Calculations on BiMn<sub>2</sub>SnO<sub>6</sub> (#1) with r²SCAN+U yield an electron occupation of the 6s subshell per bismuth atom of 1.8, an occupied Bi 6s band center relative to the valence band maximum of -8.71 eV, an electron occupation of the 6p subshell per bismuth atom of 1.3, an occupied Bi 6p band center relative to the valence band maximum of -4.55 eV, an electron occupation of the 3d subshell per manganese atom of 5.0 and an occupied Mn 3d band center relative to the valence band maximum of -3.04 eV. With r2SCAN, we obtain for Ca2SbO2Se2 (C2/m) an electron occupation of the 5s subshell per antimony atom of 1.5, an occupied Sb 5s band center relative to the Fermi level of -8.35 eV, an electron occupation of the 5p subshell per antimony atom of 1.7, an occupied Sb 5p band center relative to the Fermi level of -5.13 eV, an electron occupation of the 2p subshell per oxygen atom of 5.2 and an occupied O 2p band center relative to the Fermi level of -3.64 eV. With r2SCAN, we obtain for MgAm2(BO3)2 (C2/m) a magnitude of the B quadrupole coupling constant of 2.54 MHz and a highest B NQR frequency of 1.27 MHz. Calculations on Sr<sub>2</sub>Mg<sub>5</sub>As<sub>3</sub>N<sub>2</sub> (#139) with r2SCAN yield a reflectivity at 450 nm of 29 %, a reflectivity at 550 nm of 21 %, a reflectivity at 633 nm of 15 % and a reflectivity at 650 nm of 15 %. Calculations on Mn<sub>5</sub>Co (#65) with r2SCAN yield a B<sub>0</sub> of 94 GPa. Calculations on WCrIr<sub>6</sub> (#187) with r2SCAN yield a real part ε<sub>1</sub> of the complex permittivity for 633 nm light of 14 and a dielectric loss factor ε″ at 633 nm wavelength of 35. With r²SCAN+rVV10, we obtain for BaLaInS<sub>4</sub> (#11) a ⟨V<sub>Bader</sub>⟩(Ba) of 27.4 Å³, a ⟨V<sub>Bader</sub>⟩(La) of 21.5 Å³, a ⟨V<sub>Bader</sub>⟩(In) of 17.0 Å³ and a ⟨V<sub>Bader</sub>⟩(S) of 31.5 Å³. Calculations on GaCrNbO<sub>6</sub> (#102) with r²SCAN+U yield an electron effective mass for density of states calculations of 4.7 m_e, an effective density of states in the conduction band at 300 K of 2.6e+20 cm^-3, a gap to the next-higher conduction band in the same spin channel of 0.00 eV, an energy of the opposite-spin conduction band minimum above the CBM of 1.66 eV, an effective mass (holes) of 2.8 m_e and a density of states effective mass of holes of 2.3 m_e. Calculations on LaNi10Si2 (P4/nmm) with r2SCAN yield an average volume per atom of 12.1 Å³/atom. With r2SCAN, we obtain for Ca<sub>3</sub>Ni<sub>8</sub>Pd (#166) a logarithmic volume derivative of the magnetic moment of 1.25 and a bulk modulus B of 114 GPa. With r²SCAN+rVV10, we obtain for Cs<sub>2</sub>ReBrCl<sub>5</sub> (#107) a magnetic moment per atom of 0.00 μ_B/atom. Calculations on Cu2ZnF8 (P4/mcc) with r2SCAN yield a hole effective mass in the ab plane of 4.8 m_e and a c-axis hole effective mass of 9.8 m_e.